DFT results

| Crystal | Symmetry | System | Theory | Result |
|---|---|---|---|---|
| AlAs₂Ga₂Sb | P3m1 | - | PBEsol | lowest q = 0 optical phonon frequency ν_opt (minus sign if imaginary) 45.67 1/cm |
| TiHfCN | P4/mmm | - | optB88-vdW | volume per atom 11.0 Å³ per atom |
| Ge₂PbSi | P4̄m2 | - | PBE | calculated density 5.842 g/cm³; average nearest-neighbor distance ⟨dNN⟩ 2.548 angstrom; unit-cell parameter a 4.209 angstrom; lattice parameter c 6.106 angstrom; average of the 4 shortest interatomic distances from the Pb site 2.718 angstrom |
| Ag₂CoCu | P2/m | (010) plane strained biaxially by -1.6% | EAM (force field) | E_strained − E_unstrained 4.964 meV atom⁻¹; average in-plane stress (tensile positive) -3.392 GPa |